Calculated properties

| Formula | Symmetry | Method | Remark | top zone-centre optical mode [cm-1] |
|---|---|---|---|---|
| Ca3NiAl3Si2 | P-62m | PET-OMat-S (machine-learned potential) | without LO-TO splitting | 315 |
| Pd7In | I4/mmm | MACE-MPA-0 (machine-learned potential) | without LO-TO splitting | 192 |
| FePt2Zn | P4/mmm | r2SCAN meta-GGA | without LO-TO splitting | 258 |
| MgZrAl | P-62m | PET-OMat-S (machine-learned potential) | without LO-TO splitting | 334 |
| Ni7Cu2 | P-31m | EAM (force field) | without LO-TO splitting | 266 |
| RbKPt2O4 | Amm2 | MACE-MPA-0 (machine-learned potential) | without LO-TO splitting | 501 |
| Ta5Nb2Co6 | R-3m | GGA-PBEsol | without LO-TO splitting | 318 |
| InNiO3 | Pnma | MACE-MPA-0 (machine-learned potential) | without LO-TO splitting | 540 |